DFT results

KAgF2 [#166] was studied in DFT (PBEsol), where its volume equals 21.3 Å³ per atom. Hf5SnSe12 [#22] was studied in HSE06 hybrid DFT, where its volume equals 26.4 Å³ per atom. Within SevenNet-l3i5 (machine-learned potential), Mg3HgS4 [Cmmm] is found to have a volume of 19.1 Å³ per atom. Within DFT-LDA, Al2S3 [I41md] is found to have a volume of 22.8 Å³ per atom. YFI2 [P63/mmc] (+1.5% biaxial strain in the (11-20) plane) was studied in vdW-DF, where its volume equals 30.6 Å³ per atom. Ta3InC [Cmcm] was studied in DFT (PBEsol), where its volume equals 15.8 Å³ per atom. LiLa2AuO2Se2 [#115] (+2.4% biaxial strain parallel to (001)) was studied in TM, where its volume equals 19.2 Å³ per atom. Within optB88-vdW, Tl2CdZnF6 [#123] is found to have a volume of 15.9 Å³ per atom. Zr2PdCu [P4/mmm] was studied in AM05, where its volume equals 17.4 Å³ per atom. Within SCAN0, Cs2SnCl4Br2 [I4/mmm] is found to have a volume of 32.7 Å³ per atom. Zr2RuSi2 [Immm] (+1% uniaxial strain along [001]) was studied in DFT (PBEsol), where its volume equals 16.5 Å³ per atom. Within PET-OMat-S+D3(BJ) (machine-learned potential), AlGa2P3Ge3S3 [#157] is found to have a volume of 21.1 Å³ per atom.